DFT results

1. atomic N adsorbed on Ir(111) precovered with 3.9 C per nm², 1.03 nm² cell: rev-vdW-DF2 (remark: the search may have missed a lower arrangement of the layer) shortest bond from adsorbate N to surface Ir 1.97 Å